| Compound | Space group | System | Functional | Remark | Result |
|---|---|---|---|---|---|
| cubic BAs | F-43m | F interstitial, charge +1, no free-carrier scattering, 1e20 defects/cm³ | r²SCAN + T-matrix and Boltzmann transport | this method missed its lab check on dopants that give free carriers; rough, as an atom is too loosely held to be harmonic; its structure depends on the supercell's size | loss of lattice thermal conductivity (LTC) at room temperature 88 %; added lattice thermal resistivity Δ(1/κ_L) at room temperature 5.2 m K/kW |
| Σ25 [001](710) symmetrical tilt grain boundary in face-centered cubic copper | - | - | DFT-r2SCAN | a lower structure may exist; may depend on the cell's size | site-to-nucleus distance of the largest interstitial site 2.04 Å |
| amorphous SiO2 surface with an OH density of 4.1 nm⁻² | - | etch step (*O)2SiF(OH) + HF(g) + NH3(g) → (*O)SiF2(OH) + *OH + NH3(g) (HF breaking the Si-O back bond, with NH3 as the proton's relay), at a site where one Si atom starts bonded to F at 1.59, O at 1.59, O at 1.61, O at 1.63 Å, 1.45 nm² cell | ωB97M-V//r²SCAN+rVV10 with a CCSD(T) cluster correction | not checked against measurements; a better way to the gas may need less; one patch of a glass that a learned potential made; one site of one small amorphous model; the reference surface relaxed to a lower form; the surface is metastable, as it has a lower form | energy change on desorption of the gaseous product 0.71 eV |
| amorphous In-Ga oxide (In:Ga = 1:5) | - | H atom (neighbours Ga at 1.62 Å (which has 4 O), Ga at 1.89 Å (4 O); nearest O at 2.48 and 2.63 Å) at an O vacancy holding one H (charge -1; as H on metal; the missing O was bonded to 3 Ga; nearest metals Ga at 1.6 Å, In at 1.8 Å, Ga at 2.1 Å, Ga at 3.1 Å and Ga at 3.4 Å) | LAK on r²SCAN geometries | such values missed their lab check, which had only other elements; a learned potential made the glass; metals trap two of the electrons, and in HSE06 such forms are almost never as stable as charge +1 | C_Q(²H) 0.093 MHz; η (EFG) 0.03 |
| gas-phase dissociative electron attachment e⁻ + Hf(NMe2)2(OEt) → Hf(NMe2)2⁻ + OEt | - | - | PBE0-D3(BJ)//ωB97X-D3(BJ) | not checked against measurements; a structure keeps a stray imaginary mode | thermodynamic threshold (T = 0 K) 4.80 eV |
| dissociative electron attachment to gas-phase SiHFI yielding SiFI⁻ + H | - | - | PBE0-D3(BJ)//ωB97X-D3(BJ) | not checked against measurements | thermodynamic threshold (T = 0 K) 0.73 eV |
| fcc Rh(111) roughened by 0.5 monolayer of its own atoms on random lattice sites | - | mean of 2 samples, 100 Å² surface cell | DFT-r2SCAN | not checked against measurements | share of surface-reflected electrons that conserve k∥ 0.25; fraction of electrons reflected into a different band 0.51 |
| pristine Pt(111) | - | one impact of a neutral 6.8 eV Xe atom, incident at 45° from the normal, on a line that passes 1.53 Å from Pt at the top and 1.54 Å from Pt at the top, slab at 0 K, depths below the host's highest atom, negative above it | r²SCAN molecular dynamics | one trajectory, not a mean | projectile depth after 117.6 fs -1.95 Å; projectile depth after 134.5 fs -1.89 Å; projectile depth after 190.3 fs -2.29 Å; projectile depth after 243.3 fs -2.98 Å; projectile depth after 295.6 fs -3.71 Å; projectile depth after 348.1 fs -4.42 Å |